DFT results

1. AgCu2AsTe4 (space group I-42m): DFT (LDA) (remark: doubtful: it includes the strain energy of another functional's geometry) enthalpy of formation 0.04 eV/atom
2. Al₂AsB₃P₄ (space group R3m): DFT-r2SCAN harmonic mean of the directional hole effective masses 0.394 m0
3. Ag2ZnSiSeS3 (space group P1): DFT-r2SCAN ω_max(Γ) of the simulation cell 490.9 1/cm, ΔH_mix relative to Ag₂ZnSiSe₄ (I-4) and Ag₂ZnSiS₄ (I-4) 3.249 meV atom⁻¹
4. Fe6SiGe2 (space group P-62m): WC total magnetic moment per atom 1.36 μB per atom